a-Te0.73Ge0.27 was studied in r2SCAN with HSE06's shift (remark: a learned potential made the glass), where its RI at 1550 nm equals 4.299.
amorphous Si83Sc17 oxynitride with 25% N was studied in a learned potential, where its ρ_mass equals 2.674 g cm⁻³, its total atomic number density equals 75.89 atoms/nm³ and its mean coordination number (CN) of cations equals 4.227.
Within r2SCAN+rVV10, a-In0.59Sn0.18Zn0.18Ga0.05O1.5 (remark: a learned potential made the glass) is found to have a mass density ρ_m of 6.632 g cm⁻³, a Young's modulus of 110 GPa, a cation coordination number (mean) of 5.41, an average bond length of 2.109 angstrom and a formation energy of -1.76 eV atom⁻¹.
a-Si0.69Y0.12Ca0.1Na0.09O1.7 was studied in r2SCAN+rVV10 (remark: a learned potential made the glass), where its mass density ρ_m equals 2.788 g cm⁻³, its Young's modulus equals 69.0 GPa, its cation coordination number (mean) equals 4.62, its average bond length equals 1.926 angstrom and its formation energy equals -3.10 eV atom⁻¹.
amorphous Si78Mg22 oxide was studied in r2SCAN with HSE06's shift (remark: a learned potential made the glass), where its calculated E_Tauc equals 6.51 eV and its RI at 633 nm equals 1.490.
a-Te0.63Ge0.32Ga0.05 was studied in HSE06 hybrid DFT (remark: a learned potential made the glass), where its calculated E_g excluding tail states equals 1.26 eV.
amorphous tantalum pentoxide was studied in r2SCAN meta-GGA (remark: a learned potential made the glass), where its ε(0) equals 22.4.
amorphous Co0.85P0.15 alloy was studied in r2SCAN meta-GGA (remark: a learned potential made the glass), where its mass density ρ_m equals 8.343 g cm⁻³, its average coordination number equals 12.2, its average bond length equals 2.486 angstrom and its formation energy equals -0.0439 eV atom⁻¹.